{"compound": "monoclinic Pt₅CrO₁₂", "space_group": "#10", "method": "r²SCAN", "density [g/cm³]": 7.05, "energy above competing phases [meV/atom]": 90, "cohesive energy [eV/atom]": 4.46, "states at Fermi level [per eV per atom]": 0.24}
{"compound": "FeF3", "space_group": "Im-3", "method": "r2SCAN+U", "density [g/cm³]": 3.50, "energy above competing phases [meV/atom]": -271, "measured": "FeF3 (R-3c): density 3.5 g/cm³"}
{"compound": "SnS2", "space_group": "P42/nmc", "method": "r²SCAN", "density [g/cm³]": 3.73, "cohesive energy [eV/atom]": 3.46, "measured": "SnS2 (P-3m1): density 4.5 g/cm³ (288 to 298 K), cohesive energy 3.49 eV per atom (heats of formation)"}
{"compound": "NiCrVO6", "space_group": "Cm", "method": "r2SCAN+U", "density [g/cm³]": 3.84, "energy above competing phases [meV/atom]": 70}
{"compound": "tetragonal CsFeZnAs₂", "space_group": "#129", "method": "r²SCAN", "density [g/cm³]": 5.35, "energy above competing phases [meV/atom]": 14, "cohesive energy [eV/atom]": 2.93, "states at Fermi level [per eV per atom]": 0.30}
{"compound": "trigonal Sr₁₃Cu₂S₅", "space_group": "#156", "method": "r²SCAN", "density [g/cm³]": 3.22, "energy above competing phases [meV/atom]": 25, "cohesive energy [eV/atom]": 3.52, "states at Fermi level [per eV per atom]": 0.53}
{"compound": "trigonal Th₂N₂Te", "space_group": "#164", "method": "r²SCAN", "density [g/cm³]": 9.35, "energy above competing phases [meV/atom]": 83, "cohesive energy [eV/atom]": 6.74, "measured": "Th2N2Te ((Na0.25Bi0.75)2O2Cl type, I4/mmm): density 9.44 g/cm³ (X-ray density)"}
{"compound": "trigonal Li₃RhO₃", "space_group": "#163", "method": "r²SCAN", "density [g/cm³]": 4.56, "energy above competing phases [meV/atom]": 36, "cohesive energy [eV/atom]": 4.30}
{"compound": "trigonal LaHfTaO₆", "space_group": "#149", "method": "PBE", "density [g/cm³]": 7.51, "energy above competing phases [meV/atom]": 28, "cohesive energy [eV/atom]": 7.45}
{"compound": "triclinic NaLiSb₂O₄", "space_group": "#2", "method": "r²SCAN", "density [g/cm³]": 4.14, "energy above competing phases [meV/atom]": 44, "cohesive energy [eV/atom]": 4.04}
{"compound": "hexagonal NbMo₂N₂", "space_group": "#194", "system": "no spin", "method": "r²SCAN", "density [g/cm³]": 9.08, "cohesive energy [eV/atom]": 6.15, "states at Fermi level [per eV per atom]": 0.36}
{"compound": "hexagonal Ti₂Al", "space_group": "#194", "method": "r²SCAN", "density [g/cm³]": 4.13, "energy above competing phases [meV/atom]": 5, "cohesive energy [eV/atom]": 4.66, "states at Fermi level [per eV per atom]": 1.00}
{"compound": "trigonal HgB₂O₃F", "space_group": "#147", "method": "r2SCAN+rVV10", "density [g/cm³]": 5.53, "energy above competing phases [meV/atom]": 29, "cohesive energy [eV/atom]": 5.46}
{"compound": "tetragonal TlCuTe₂", "space_group": "#122", "method": "r²SCAN", "density [g/cm³]": 6.90, "energy above competing phases [meV/atom]": 18, "cohesive energy [eV/atom]": 2.81, "states at Fermi level [per eV per atom]": 0.053}
{"compound": "RbICl4", "space_group": "I4/mcm", "method": "PBE", "density [g/cm³]": 2.64, "cohesive energy [eV/atom]": 2.20}
{"compound": "monoclinic LuBiO₂Se", "space_group": "#11", "method": "r2SCAN+D4", "density [g/cm³]": 8.87, "energy above competing phases [meV/atom]": 119}
{"compound": "monoclinic TlMn₂CrO₆", "space_group": "#8", "method": "r2SCAN+rVV10", "density [g/cm³]": 5.53, "energy above competing phases [meV/atom]": 13, "cohesive energy [eV/atom]": 5.00}
{"compound": "rhombohedral CsVCl₆", "space_group": "#166", "method": "r2SCAN+rVV10", "density [g/cm³]": 3.01, "energy above competing phases [meV/atom]": 31, "cohesive energy [eV/atom]": 3.27}
{"compound": "monoclinic MgV₂F₆", "space_group": "#3", "method": "PBE", "density [g/cm³]": 3.68, "energy above competing phases [meV/atom]": 90, "cohesive energy [eV/atom]": 4.92}
{"compound": "triclinic Ag₃CuF₆", "space_group": "#2", "method": "r2SCAN+rVV10", "density [g/cm³]": 6.41, "energy above competing phases [meV/atom]": -12, "cohesive energy [eV/atom]": 3.35}
{"compound": "hexagonal Yb₂Pb", "space_group": "#194", "method": "r²SCAN", "density [g/cm³]": 10.53, "energy above competing phases [meV/atom]": -47, "cohesive energy [eV/atom]": 2.93, "states at Fermi level [per eV per atom]": 0.58}
{"compound": "CdRh2O4", "space_group": "Fd-3m", "method": "r²SCAN", "density [g/cm³]": 7.46, "energy above competing phases [meV/atom]": -52, "cohesive energy [eV/atom]": 4.38}
{"compound": "Sc2Pt2Al", "space_group": "C2/m", "method": "r²SCAN", "density [g/cm³]": 9.27, "energy above competing phases [meV/atom]": 95, "cohesive energy [eV/atom]": 5.77, "states at Fermi level [per eV per atom]": 0.71}
{"compound": "monoclinic PtPoO₄", "space_group": "#12", "method": "r2SCAN+rVV10", "density [g/cm³]": 9.17, "energy above competing phases [meV/atom]": 155, "cohesive energy [eV/atom]": 4.09}